HSE06 hybrid DFT predicts that bismuth iodide (BiI₃) (space group P6₃/mcm) has a calculated energy band gap of 3.27 eV. Experimentally, BiI3 (R-3) has a band gap of 1.7 eV.
r2SCAN+U predicts that lithium cobalt technetium oxide (Li₂CoTcO₄) (space group C2) has a largest atomic magnetic moment of 2.56 μ_B and a spontaneous magnetization of 0.47 T.
DFT (PBE) gives RbEu2O(BO3) (space group C2/c) an average volume per atom of 16.0 A^3/atom.
DFT (PBE) gives intermetallic Hf₂VMo₃ (space group R-3m) a net magnetization of 0.00 μB per atom.